Simulation summary

r²SCAN+rVV10+SOC predicts that a zirconium dopant on a hafnium site (Zr_Hf) in Hf2GaN [No. 166] (1/14 substitution) (remark: doubtful: it includes the strain energy of another functional's geometry) has an energy of substitution of -0.20 eV.